DFT results

optB86b-vdW on r²SCAN geometries gives Si solute in tetragonal iridium oxide (No. 136) (rich limits from the elemental reference phases or the onset of spontaneous vacancy formation, neglecting secondary compound phases) (remark: the same calculation in r2SCAN missed its lab check) an activation energy for Ir-vacancy-mediated diffusion at equilibrium under Ir-rich conditions, referenced to the most stable site of 7.08 eV and a Q (V_Ir mechanism, equilibrium, O-rich, from the most stable site) of 4.25 eV.